1. Zn4SnTe4Se in Cm: PBEsol formation energy per atom -0.33 eV per atom